Calculated properties

Formula	Space group	Case	Functional	Remark	Result
V5MnRu6	Cmmm, No. 65	(010) surface plane, 6.3 Å film	PBEsol+DMFT	not the ground state	largest lasting moment of a d shell in the paramagnet 3.182 μB; largest instantaneous moment of a d shell 3.437 μB
Nb4SiC2P	P-6m2	-	PBEsol+DMFT	-	largest lasting moment of a d shell in the paramagnet 0.000 μB; largest instantaneous moment of a d shell 1.688 μB
SrAlVO5	C2/c, No. 15	neutral Va_O (3-fold site), 32-atom cell	PBEsol+DMFT	-	largest lasting moment of a d shell in the paramagnet 0.971 μB; largest instantaneous moment of a d shell 1.563 μB
Ta3Mo2Cr3N4	P4mm, No. 99	neutral Mo_Cr (14-fold site), 48-atom cell	PBEsol+DMFT	-	largest lasting moment of a d shell in the paramagnet 2.059 μB; largest instantaneous moment of a d shell 2.642 μB
TaW2Mo2	R-3m	(0001) surface, 9.1 Å film	PBEsol+DMFT	-	largest lasting moment of a d shell in the paramagnet 0.120 μB; largest instantaneous moment of a d shell 1.787 μB; mass enhancement of the quasiparticles 1.056
FeNi6	I4/mmm, No. 139	(100) surface plane, 3.7 Å film	PBEsol+DMFT	-	largest lasting moment of a d shell in the paramagnet 2.675 μB; largest instantaneous moment of a d shell 2.852 μB
HfPd2Si2	I4/mmm, No. 139	(100) surface plane, 3.9 Å film	PBEsol+DMFT	-	largest lasting moment of a d shell in the paramagnet 0.000 μB; largest instantaneous moment of a d shell 0.727 μB; mass enhancement of the quasiparticles 1.008
MnB3	C2/m, No. 12	-	PBEsol+DMFT	-	largest lasting moment of a d shell in the paramagnet 0.753 μB; largest instantaneous moment of a d shell 1.944 μB; mass enhancement of the quasiparticles 2.251
K2NaFeO3	Cmme, No. 67	As_O (next to 1 Fe), 1 in 12	PBEsol+DMFT	-	largest lasting moment of a d shell in the paramagnet 4.647 μB; largest instantaneous moment of a d shell 4.679 μB
BaRhBiO6	P312	neutral Ba interstitial, 27-atom cell	PBEsol+DMFT	-	largest lasting moment of a d shell in the paramagnet 0.920 μB; largest instantaneous moment of a d shell 1.564 μB
Hf4Cr3C2N5	R3m	-	PBEsol+DMFT	-	largest lasting moment of a d shell in the paramagnet 2.617 μB; largest instantaneous moment of a d shell 2.994 μB
WMo2CrN4	P-6m2, No. 187	-	PBEsol+DMFT	-	largest lasting moment of a d shell in the paramagnet 0.605 μB; largest instantaneous moment of a d shell 1.991 μB; mass enhancement of the quasiparticles 1.366
TaPd	P4/mmm, No. 123	(110) surface plane, 3.9 Å film	PBEsol+DMFT	-	largest lasting moment of a d shell in the paramagnet 0.026 μB; largest instantaneous moment of a d shell 0.796 μB; mass enhancement of the quasiparticles 1.012
KLiMnCl6	P312, No. 149	-	PBEsol+DMFT	-	largest lasting moment of a d shell in the paramagnet 3.226 μB; largest instantaneous moment of a d shell 3.436 μB
TaFeGe	Pnma, No. 62	(010) surface plane, 7.6 Å film	PBEsol+DMFT	-	largest lasting moment of a d shell in the paramagnet 1.781 μB; largest instantaneous moment of a d shell 2.309 μB
ScMnGe	P4/nmm, No. 129	Fe_Mn, 1 in 8	PBEsol+DMFT	-	largest lasting moment of a d shell in the paramagnet 2.360 μB; largest instantaneous moment of a d shell 2.863 μB
Ni9Al2Ga	P4/mmm, No. 123	-	PBEsol+DMFT	-	largest lasting moment of a d shell in the paramagnet 0.158 μB; largest instantaneous moment of a d shell 1.011 μB; mass enhancement of the quasiparticles 1.670
Fe5Ir4	I4/mmm, No. 139	-	PBEsol+DMFT	not the ground state	largest lasting moment of a d shell in the paramagnet 1.685 μB; largest instantaneous moment of a d shell 2.378 μB; mass enhancement of the quasiparticles 3.289
M-type GdTaO4	-	Cu_Ta, 1 in 4	PBEsol+DMFT	-	largest lasting moment of a d shell in the paramagnet 0.013 μB; largest instantaneous moment of a d shell 0.864 μB
Pt2Co2SiGe	P4mm	Al substituting for Si, 1 in 4	PBEsol+DMFT	-	largest lasting moment of a d shell in the paramagnet 0.602 μB; largest instantaneous moment of a d shell 1.480 μB
Mn2Ir2Co2GaSi	P-4m2	In substituting for Ga, 1 in 4	PBEsol+DMFT	-	largest lasting moment of a d shell in the paramagnet 3.650 μB; largest instantaneous moment of a d shell 3.793 μB
La3VAlS7	P6_3, No. 173	neutral Va_S (site 1 of 3), 24-atom cell	PBEsol+DMFT	not the ground state	largest lasting moment of a d shell in the paramagnet 2.835 μB; largest instantaneous moment of a d shell 3.010 μB
Pd4NiCuSn2	Pmmm, No. 47	Pt_Pd (site 1 of 3), 25% Pt	PBEsol+DMFT	-	largest lasting moment of a d shell in the paramagnet 0.063 μB; largest instantaneous moment of a d shell 0.980 μB
V2Pd2AgAu	C2	-	PBEsol+DMFT	-	largest lasting moment of a d shell in the paramagnet 1.065 μB; largest instantaneous moment of a d shell 2.293 μB; mass enhancement of the quasiparticles 1.837